Computed values

Q: What does DFT (PBEsol) give for a substitutional Ti impurity at the La site in LaAlWO₆ (P312) (1-in-6 replacement)?
A: The unit-cell parameter a is 5.078 angstrom, the lattice parameter c is 5.022 angstrom, the average nearest-neighbor distance at the 6-coordinate dopant site is 2.202 angstrom and the volume change per atom is -2.336 %.

Task: estimate the hybrid DFT (HSE06) result for a neutral Y vacancy defect (next to 3 S and 3 Se) in Y₈PSe₄S₃ (R-3m) (calculated in a cell of 32 atoms).
Answer: DOS near EF (about ±0.4 eV) 0.297 states/eV per atom

Task: estimate the hybrid DFT (HSE06) result for spinel MnGa₂O₄ (remark: not the ground state).
Answer: calculated Eg 2.80 eV

Task: estimate the GLLB-SC result for PtN₂ (Pa-3).
Answer: calculated maximum gap around the Fermi energy 1.782 eV and calculated E_gap (HOMO-LUMO) 1.782 eV